* Ag$_2$PS$_4$Sb [C2/m]: PET-OMAD-S (machine-learned potential) Hill shear modulus 28.07 GPa, Hill-averaged Young's modulus 75.53 GPa, Voigt-Reuss-Hill Poisson ratio ν$_{VRH}$ 0.346, polycrystalline longitudinal elastic wave velocity v$_l$ 4.618 km/s, speed of sound (shear waves, polycrystal) 2.243 km/s, Θ$_D$ (elastic) 283.8 K
* Cr$_4$FeMgO$_8$ [Imm2]: SevenNet-0 (machine-learned potential) (remark: doubtful) Hill shear modulus 34.75 GPa, Hill-averaged Young's modulus 96.94 GPa, Voigt-Reuss-Hill Poisson ratio ν$_{VRH}$ 0.395, polycrystalline longitudinal elastic wave velocity v$_l$ 6.695 km/s, speed of sound (shear waves, polycrystal) 2.790 km/s, Θ$_D$ (elastic) 421.8 K
* Ruddlesden-Popper Ba$_2$O$_4$Zr: CHGNet 0.3.0 (machine-learned potential) Hill shear modulus 44.22 GPa, Hill-averaged Young's modulus 115.6 GPa, elastic stiffness constant C$_{11}$ 192.5 GPa, elastic stiffness constant C$_{12}$ 52.09 GPa, elastic stiffness constant C$_{13}$ 63.78 GPa, elastic stiffness constant C$_{33}$ 157.8 GPa
* manganese disulphide [Fd$\bar{3}$m]: PET-OMat-S (machine-learned potential) Hill shear modulus 27.52 GPa, Hill-averaged Young's modulus 68.98 GPa, elastic stiffness constant C$_{11}$ 77.68 GPa, elastic stiffness constant C$_{12}$ 31.01 GPa, elastic stiffness constant C$_{44}$ 30.73 GPa